{"compound": "cyclo[CH2CH2CH2CHCH] adsorbed on Si-terminated tetragonal MoSi2(112)", "method": "rev-vdW-DF2", "change in zero-point energy upon adsorption [eV]": 0.05, "total net Bader charge summed over the adsorbate atoms [e]": -1.14, "ΔΦ (after minus before adsorption) at one adsorbate per 1.24 nm² [eV]": -0.36, "highest unscaled harmonic adsorbate frequency ω_max [cm^-1]": 2992}
{"compound": "CH₃NH₂* on NiSi(010) (Ni/Si termination, cell with b < a < c)", "method": "rev-vdW-DF2", "change in zero-point energy upon adsorption [eV]": 0.08, "total net Bader charge summed over the adsorbate atoms [e]": -0.05, "ΔΦ (after minus before adsorption) at one adsorbate per 1.16 nm² [eV]": -0.89, "highest unscaled harmonic adsorbate frequency ω_max [cm^-1]": 3248}
{"compound": "AlH(N(CH3)2)2 adsorbed on Al-terminated Al3Ti(110)", "method": "rev-vdW-DF2", "change in zero-point energy upon adsorption [eV]": 0.05, "total net Bader charge summed over the adsorbate atoms [e]": -1.26, "ΔΦ (after minus before adsorption) at one adsorbate per 1.4 nm² [eV]": -0.77, "highest unscaled harmonic adsorbate frequency ω_max [cm^-1]": 3015}
{"compound": "cyclo[C(CHCH₃)CHCHCHCH]* on Ir(111)", "method": "rev-vdW-DF2", "change in zero-point energy upon adsorption [eV]": 0.03, "total net Bader charge summed over the adsorbate atoms [e]": -0.13, "ΔΦ (after minus before adsorption) at one adsorbate per 1.03 nm² [eV]": -1.27, "highest unscaled harmonic adsorbate frequency ω_max [cm^-1]": 3102}
{"compound": "SiH₂Cl₂ adspecies on the Si-terminated (011) surface of PtSi (cell axes b < a < c)", "method": "rev-vdW-DF2", "change in zero-point energy upon adsorption [eV]": 0.01, "total net Bader charge summed over the adsorbate atoms [e]": -0.04, "ΔΦ (after minus before adsorption) at one adsorbate per 1.58 nm² [eV]": -0.16, "highest unscaled harmonic adsorbate frequency ω_max [cm^-1]": 2210}
{"compound": "Al/Sc-terminated Al₃Sc(111) with adsorbed AlH(CH₃)I", "method": "rev-vdW-DF2", "remark": "some starts fell apart, so it may be short-lived", "change in zero-point energy upon adsorption [eV]": 0.01, "total net Bader charge summed over the adsorbate atoms [e]": -0.98, "ΔΦ (after minus before adsorption) at one adsorbate per 1.16 nm² [eV]": -0.03, "highest unscaled harmonic adsorbate frequency ω_max [cm^-1]": 3023}
{"compound": "CH₃CH₂NHCH₃ on Ni-terminated delta-Ni₂Si(100) (axes b < a < c)", "method": "rev-vdW-DF2", "change in zero-point energy upon adsorption [eV]": 0.05, "total net Bader charge summed over the adsorbate atoms [e]": 0.11, "ΔΦ (after minus before adsorption) at one adsorbate per 1.05 nm² [eV]": -1.19, "highest unscaled harmonic adsorbate frequency ω_max [cm^-1]": 3338}
{"compound": "TiCl3 adsorbed on Al-terminated γ-TiAl(110)", "method": "rev-vdW-DF2", "change in zero-point energy upon adsorption [eV]": 0.02, "total net Bader charge summed over the adsorbate atoms [e]": -1.11, "ΔΦ (after minus before adsorption) at one adsorbate per 1.37 nm² [eV]": 0.32, "highest unscaled harmonic adsorbate frequency ω_max [cm^-1]": 341}